DFT results

According to LDA, Ti-substituted Pca2₁ ZrO₂, 3.12% of cation sites (cell and ions relaxed to zero stress, single Zr₃₁TiO₆₄ SQS cell, single-domain state, 1 along the long axis, 3 along P measured from the fluorite phase) (remark: not checked against measurements) has an elastic stiffness constant C11 of 393 GPa, an elastic stiffness constant C22 of 390 GPa, an elastic stiffness constant C33 of 371 GPa, an elastic stiffness constant C23 of 130 GPa, an elastic stiffness constant C13 of 123 GPa and an elastic stiffness constant C12 of 160 GPa.
According to LDA, wurtzite AlN with Hf on 6.25% of the cation sites and compensating vacancies on 2.08% of the cation sites ((0001) film at +2% biaxial strain, one quasi-random Al44Hf3N48 cell, single domain) (remark: not checked against measurements) has an elastic stiffness constant C11 of 330 GPa, an elastic stiffness constant C12 of 119 GPa, an elastic stiffness constant C13 of 113 GPa, an elastic stiffness constant C33 of 245 GPa and an elastic stiffness constant C44 of 114 GPa.
According to r²SCAN, Ce-substituted Pca2₁ Hf₀.₅Zr₀.₅O₂, 12.5% of cation sites (cell and ions relaxed to zero stress, single Hf₁₄Zr₁₄Ce₄O₆₄ SQS cell, single-domain state, 1 along the long axis, 3 along P measured from the fluorite phase) (remark: not checked against measurements) has an elastic stiffness constant C11 of 340 GPa, an elastic stiffness constant C22 of 385 GPa, an elastic stiffness constant C33 of 381 GPa, an elastic stiffness constant C23 of 134 GPa, an elastic stiffness constant C13 of 110 GPa and an elastic stiffness constant C12 of 137 GPa.
According to LDA, wurtzite GaN with Lu on 4.17% of the cation sites (stress-free, one quasi-random Ga46Lu2N48 cell, single domain) (remark: not checked against measurements) has an elastic stiffness constant C11 of 348 GPa, an elastic stiffness constant C12 of 138 GPa, an elastic stiffness constant C13 of 107 GPa, an elastic stiffness constant C33 of 378 GPa and an elastic stiffness constant C44 of 91 GPa.
According to r2SCAN+rVV10, wurtzite Al0.75Sc0.25N with Ge on 12.5% of the cation sites and compensating vacancies on 4.17% of the cation sites (stress-free, one quasi-random Al28Sc12Ge6N48 cell, single domain) (remark: not checked against measurements) has an elastic stiffness constant C11 of 305 GPa, an elastic stiffness constant C12 of 135 GPa, an elastic stiffness constant C13 of 108 GPa, an elastic stiffness constant C33 of 242 GPa and an elastic stiffness constant C44 of 94 GPa.
At the r²SCAN level, gallium-doped wurtzite Al₀.₇₅Sc₀.₂₅N (8.33% of cation sites) (fully relaxed, single Al₃₂Sc₁₂Ga₄N₄₈ SQS, single domain) (remark: not checked against measurements) shows an elastic stiffness constant C11 of 327 GPa, an elastic stiffness constant C12 of 145 GPa, an elastic stiffness constant C13 of 125 GPa, an elastic stiffness constant C33 of 257 GPa and an elastic stiffness constant C44 of 103 GPa.
According to PBEsol, In-Y co-doped wurtzite AlN with 12.5% In and 12.5% Y on the cation sites (fully relaxed, single Al₃₆In₆Y₆N₄₈ SQS, single domain) (remark: not checked against measurements) has an elastic stiffness constant C11 of 293 GPa, an elastic stiffness constant C12 of 129 GPa, an elastic stiffness constant C13 of 113 GPa, an elastic stiffness constant C33 of 271 GPa and an elastic stiffness constant C44 of 83 GPa.
According to r²SCAN, vacancy-compensated Zn-doped Pca2₁ Hf₀.₅Zr₀.₅O₂, Zn on 3.12% of cation sites and vacancies on 1.56% of O sites ((111) film, -2% biaxial strain, Zr₁₆Hf₁₅ZnO₆₃ SQS cell, single domain, axis 1 = long axis, axis 3 ∥ P (fluorite reference)) (remark: not checked against measurements) has an elastic stiffness constant C11 of 397 GPa, an elastic stiffness constant C22 of 400 GPa, an elastic stiffness constant C33 of 394 GPa, an elastic stiffness constant C23 of 136 GPa, an elastic stiffness constant C13 of 127 GPa and an elastic stiffness constant C12 of 160 GPa.
At the r²SCAN level, lanthanum-doped wurtzite GaN (8.33% of cation sites) ((0001) film, equibiaxial strain -3%, one SQS realization (Ga₄₄La₄N₄₈), single polarization domain) (remark: not checked against measurements) shows an elastic stiffness constant C11 of 337 GPa, an elastic stiffness constant C12 of 165 GPa, an elastic stiffness constant C13 of 118 GPa, an elastic stiffness constant C33 of 375 GPa and an elastic stiffness constant C44 of 72 GPa.
According to LDA, wurtzite-type Al₀.₆₇Sc₀.₃₃N containing Hf at 12.5% of cation sites and charge-balancing cation vacancies at 4.17% of cation sites (fully relaxed, single Al₂₄Sc₁₆Hf₆N₄₈ SQS, single domain) (remark: not checked against measurements) has an elastic stiffness constant C11 of 276 GPa, an elastic stiffness constant C12 of 174 GPa, an elastic stiffness constant C13 of 142 GPa, an elastic stiffness constant C33 of 138 GPa and an elastic stiffness constant C44 of 116 GPa.
According to r2SCAN+rVV10, polar orthorhombic (Pca21) Hf0.5Zr0.5O2 with uncompensated vacancies on 3.12% of the O sites ((001) film at +2% biaxial strain, one quasi-random Hf16Zr16O62 cell, single domain, axis 1 the long one and 3 along the polarization as counted from fluorite) (remark: not checked against measurements) has an elastic stiffness constant C11 of 287 GPa, an elastic stiffness constant C22 of 361 GPa, an elastic stiffness constant C33 of 316 GPa, an elastic stiffness constant C23 of 103 GPa, an elastic stiffness constant C13 of 76 GPa and an elastic stiffness constant C12 of 93 GPa.
According to LDA, lanthanum-doped wurtzite AlN (8.33% of cation sites) ((0001) film, equibiaxial strain +3%, one SQS realization (Al₄₄La₄N₄₈), single polarization domain) (remark: not checked against measurements) has an elastic stiffness constant C11 of 288 GPa, an elastic stiffness constant C12 of 104 GPa, an elastic stiffness constant C13 of 109 GPa, an elastic stiffness constant C33 of 250 GPa and an elastic stiffness constant C44 of 103 GPa.
At the HSE06 level, polar orthorhombic (Pca21) Hf0.5Zr0.5O2 with Al on 12.5% of the cation sites, Si on 6.25% of the cation sites and compensating vacancies on 3.12% of the O sites (stress-free, one quasi-random Hf13Zr13Al4Si2O62 cell, single domain, axis 1 the long one and 3 along the polarization as counted from fluorite) (remark: not checked against measurements; the polar phase is strongly distorted) shows an elastic stiffness constant C11 of 223 GPa, an elastic stiffness constant C22 of 325 GPa, an elastic stiffness constant C33 of 348 GPa, an elastic stiffness constant C23 of 120 GPa, an elastic stiffness constant C13 of 69 GPa and an elastic stiffness constant C12 of 91 GPa.
According to HSE06, polar Pca2₁ HfO₂ with cation-site fractions of 3.12% Gd and 3.12% Nb (cell and ions relaxed to zero stress, single Hf₃₀GdNbO₆₄ SQS cell, single-domain state, 1 along the long axis, 3 along P measured from the fluorite phase) (remark: not checked against measurements) has an elastic stiffness constant C11 of 359 GPa, an elastic stiffness constant C22 of 415 GPa, an elastic stiffness constant C33 of 405 GPa, an elastic stiffness constant C23 of 131 GPa, an elastic stiffness constant C13 of 101 GPa and an elastic stiffness constant C12 of 137 GPa.
According to PBEsol, vacancy-compensated La-doped Pca2₁ ZrO₂, La on 6.25% of cation sites and vacancies on 1.56% of O sites ((001) film, +1% biaxial strain, Zr₃₀La₂O₆₃ SQS cell, single domain, axis 1 = long axis, axis 3 ∥ P (fluorite reference)) (remark: not checked against measurements) has an elastic stiffness constant C11 of 286 GPa, an elastic stiffness constant C22 of 335 GPa, an elastic stiffness constant C33 of 328 GPa, an elastic stiffness constant C23 of 111 GPa, an elastic stiffness constant C13 of 91 GPa and an elastic stiffness constant C12 of 105 GPa.
At the LDA level, vacancy-compensated Lu-doped Pca2₁ Hf₀.₅Zr₀.₅O₂, Lu on 6.25% of cation sites and vacancies on 1.56% of O sites ((111) film, -2% biaxial strain, Hf₁₅Zr₁₅Lu₂O₆₃ SQS cell, single domain, axis 1 = long axis, axis 3 ∥ P (fluorite reference)) (remark: not checked against measurements) shows an elastic stiffness constant C11 of 430 GPa, an elastic stiffness constant C22 of 407 GPa, an elastic stiffness constant C33 of 390 GPa, an elastic stiffness constant C23 of 146 GPa, an elastic stiffness constant C13 of 158 GPa and an elastic stiffness constant C12 of 196 GPa.
At the HSE06 level, La–Ge co-doped polar o-phase Hf₀.₅Zr₀.₅O₂ (Pca2_1) with La on 6.25% and Ge on 3.12% of cation sites, compensated by vacancies on 1.56% of O sites (cell and ions relaxed to zero stress, single Zr₁₅Hf₁₄La₂GeO₆₃ SQS cell, single-domain state, 1 along the long axis, 3 along P measured from the fluorite phase) (remark: not checked against measurements) shows an elastic stiffness constant C11 of 295 GPa, an elastic stiffness constant C22 of 374 GPa, an elastic stiffness constant C33 of 376 GPa, an elastic stiffness constant C23 of 128 GPa, an elastic stiffness constant C13 of 98 GPa and an elastic stiffness constant C12 of 118 GPa.
According to LDA, calcium-doped wurtzite ZnO (25% of cation sites) ((0001) film, equibiaxial strain -3%, one SQS realization (Zn₃₆Ca₁₂O₄₈), single polarization domain) (remark: not checked against measurements) has an elastic stiffness constant C11 of 175 GPa, an elastic stiffness constant C12 of 121 GPa, an elastic stiffness constant C13 of 111 GPa, an elastic stiffness constant C33 of 200 GPa and an elastic stiffness constant C44 of 22 GPa.
At the PBEsol level, Ge-substituted Pca2₁ Hf₀.₂₅Zr₀.₇₅O₂, 6.25% of cation sites (cell and ions relaxed to zero stress, single Zr₂₃Hf₇Ge₂O₆₄ SQS cell, single-domain state, 1 along the long axis, 3 along P measured from the fluorite phase) (remark: not checked against measurements) shows an elastic stiffness constant C11 of 307 GPa, an elastic stiffness constant C22 of 367 GPa, an elastic stiffness constant C33 of 371 GPa, an elastic stiffness constant C23 of 129 GPa, an elastic stiffness constant C13 of 98 GPa and an elastic stiffness constant C12 of 121 GPa.
According to LDA, polar Pca2₁ ZrO₂ with cation-site fractions of 6.25% La and 6.25% Ta ((001) film, 0% biaxial strain, Zr₂₈La₂Ta₂O₆₄ SQS cell, single domain, axis 1 = long axis, axis 3 ∥ P (fluorite reference)) (remark: not checked against measurements) has an elastic stiffness constant C11 of 376 GPa, an elastic stiffness constant C22 of 385 GPa, an elastic stiffness constant C33 of 357 GPa, an elastic stiffness constant C23 of 137 GPa, an elastic stiffness constant C13 of 127 GPa and an elastic stiffness constant C12 of 160 GPa.
At the LDA level, polar Pca2₁ Hf₀.₅Zr₀.₅O₂ with cation-site fractions of 3.12% Lu and 3.12% Ta (cell and ions relaxed to zero stress, single Hf₁₅Zr₁₅LuTaO₆₄ SQS cell, single-domain state, 1 along the long axis, 3 along P measured from the fluorite phase) (remark: not checked against measurements) shows an elastic stiffness constant C11 of 412 GPa, an elastic stiffness constant C22 of 404 GPa, an elastic stiffness constant C33 of 384 GPa, an elastic stiffness constant C23 of 136 GPa, an elastic stiffness constant C13 of 131 GPa and an elastic stiffness constant C12 of 168 GPa.
According to r²SCAN, vacancy-compensated Ga-doped Pca2₁ Hf₀.₅Zr₀.₅O₂, Ga on 6.25% of cation sites and vacancies on 1.56% of O sites ((001) film, -1% biaxial strain, Hf₁₅Zr₁₅Ga₂O₆₃ SQS cell, single domain, axis 1 = long axis, axis 3 ∥ P (fluorite reference)) (remark: not checked against measurements) has an elastic stiffness constant C11 of 361 GPa, an elastic stiffness constant C22 of 399 GPa, an elastic stiffness constant C33 of 411 GPa, an elastic stiffness constant C23 of 141 GPa, an elastic stiffness constant C13 of 108 GPa and an elastic stiffness constant C12 of 154 GPa.
At the PBEsol level, polar Pca2₁ HfO₂ with cation-site fractions of 12.5% Sc and 12.5% Nb (cell and ions relaxed to zero stress, single Hf₂₄Sc₄Nb₄O₆₄ SQS cell, single-domain state, 1 along the long axis, 3 along P measured from the fluorite phase) (remark: not checked against measurements) shows an elastic stiffness constant C11 of 360 GPa, an elastic stiffness constant C22 of 382 GPa, an elastic stiffness constant C33 of 375 GPa, an elastic stiffness constant C23 of 124 GPa, an elastic stiffness constant C13 of 104 GPa and an elastic stiffness constant C12 of 137 GPa.
At the LDA level, lutetium-doped wurtzite Ga₀.₇₅Sc₀.₂₅N (12.5% of cation sites) (fully relaxed, single Ga₃₀Sc₁₂Lu₆N₄₈ SQS, single domain) (remark: not checked against measurements) shows an elastic stiffness constant C11 of 271 GPa, an elastic stiffness constant C12 of 150 GPa, an elastic stiffness constant C13 of 130 GPa, an elastic stiffness constant C33 of 194 GPa and an elastic stiffness constant C44 of 77 GPa.
According to LDA, polar orthorhombic (Pca21) Hf0.5Zr0.5O2 with La on 6.25% of the cation sites and compensating vacancies on 1.56% of the O sites ((001) film at -3% biaxial strain, one quasi-random Hf15Zr15La2O63 cell, single domain, axis 1 the long one and 3 along the polarization as counted from fluorite) (remark: not checked against measurements) has an elastic stiffness constant C11 of 423 GPa, an elastic stiffness constant C22 of 356 GPa, an elastic stiffness constant C33 of 403 GPa, an elastic stiffness constant C23 of 158 GPa, an elastic stiffness constant C13 of 164 GPa and an elastic stiffness constant C12 of 197 GPa.
According to r2SCAN+rVV10, the polar o-phase of ZrO₂ (Pca2₁) ((011) film with εxx = εyy = +2% in the film plane, monodomain, index 1 for the long axis, index 3 for the polarization direction relative to fluorite) (remark: not checked against measurements) has an elastic stiffness constant C11 of 276 GPa, an elastic stiffness constant C22 of 354 GPa, an elastic stiffness constant C33 of 356 GPa, an elastic stiffness constant C23 of 109 GPa, an elastic stiffness constant C13 of 69 GPa and an elastic stiffness constant C12 of 98 GPa.
At the PBEsol level, wurtzite-type GaN containing Ti at 12.5% of cation sites and charge-balancing cation vacancies at 4.17% of cation sites (fully relaxed, single Ga₄₀Ti₆N₄₈ SQS, single domain) (remark: not checked against measurements) shows an elastic stiffness constant C11 of 298 GPa, an elastic stiffness constant C12 of 123 GPa, an elastic stiffness constant C13 of 96 GPa, an elastic stiffness constant C33 of 301 GPa and an elastic stiffness constant C44 of 77 GPa.
At the r²SCAN level, Al–Ge co-doped polar o-phase ZrO₂ (Pca2_1) with Al on 12.5% and Ge on 6.25% of cation sites, compensated by vacancies on 3.12% of O sites (cell and ions relaxed to zero stress, single Zr₂₆Al₄Ge₂O₆₂ SQS cell, single-domain state, 1 along the long axis, 3 along P measured from the fluorite phase) (remark: not checked against measurements; the polar phase is strongly distorted) shows an elastic stiffness constant C11 of 212 GPa, an elastic stiffness constant C22 of 329 GPa, an elastic stiffness constant C33 of 285 GPa, an elastic stiffness constant C23 of 110 GPa, an elastic stiffness constant C13 of 41 GPa and an elastic stiffness constant C12 of 91 GPa.
At the PBEsol level, wurtzite-type AlN containing Zr at 6.25% of cation sites and charge-balancing cation vacancies at 2.08% of cation sites ((0001) film, equibiaxial strain +3%, one SQS realization (Al₄₄Zr₃N₄₈), single polarization domain) (remark: not checked against measurements) shows an elastic stiffness constant C11 of 302 GPa, an elastic stiffness constant C12 of 105 GPa, an elastic stiffness constant C13 of 111 GPa, an elastic stiffness constant C33 of 205 GPa and an elastic stiffness constant C44 of 117 GPa.
According to r²SCAN, wurtzite AlN with Mg on 25% of the cation sites and Ta on 12.5% of the cation sites ((0001) film at -2% biaxial strain, one quasi-random Al30Mg12Ta6N48 cell, single domain) (remark: not checked against measurements) has an elastic stiffness constant C11 of 331 GPa, an elastic stiffness constant C12 of 147 GPa, an elastic stiffness constant C13 of 111 GPa, an elastic stiffness constant C33 of 287 GPa and an elastic stiffness constant C44 of 84 GPa.
At the PBEsol level, polar orthorhombic (Pca21) HfO2 with Al on 12.5% of the cation sites and compensating vacancies on 3.12% of the O sites (stress-free, one quasi-random Hf28Al4O62 cell, single domain, axis 1 the long one and 3 along the polarization as counted from fluorite) (remark: not checked against measurements; a more distorted form of the stress-free polar phase is lower) shows an elastic stiffness constant C11 of 254 GPa, an elastic stiffness constant C22 of 349 GPa, an elastic stiffness constant C33 of 334 GPa, an elastic stiffness constant C23 of 112 GPa, an elastic stiffness constant C13 of 62 GPa and an elastic stiffness constant C12 of 101 GPa.
At the r²SCAN level, polar Pca2₁ ZrO₂ with cation-site fractions of 3.12% Al and 3.12% Ta (cell and ions relaxed to zero stress, single Zr₃₀AlTaO₆₄ SQS cell, single-domain state, 1 along the long axis, 3 along P measured from the fluorite phase) (remark: not checked against measurements) shows an elastic stiffness constant C11 of 321 GPa, an elastic stiffness constant C22 of 379 GPa, an elastic stiffness constant C33 of 381 GPa, an elastic stiffness constant C23 of 124 GPa, an elastic stiffness constant C13 of 92 GPa and an elastic stiffness constant C12 of 120 GPa.